Calculated properties

formula & theory & hole effective mass along the b axis [m₀] & effective mass of holes in the a direction [m₀] & m*_h,∥c [m₀] \\
\hline
olivine-type AsLiMgO4 & r2SCAN & 1.8 & 3.7 & 7.6 \\